crystal  system  functional  centre-to-ligand Nb–C distance [angstrom]  smallest niobium–fluorine internuclear separation (central atom to ligand) [angstrom]  maximum Nb–F distance (central atom to ligand) [angstrom]  minimum C-Nb-F angle [degrees]  largest C–Nb–F bond angle [degrees]  smallest ∠(F–Nb–F) [degrees]
gaseous Nb(tBu)F4  name: (tert-butyl)tetrafluoroniobium  ωB97X-D3(BJ)  2.130  1.852  1.877  89  115  89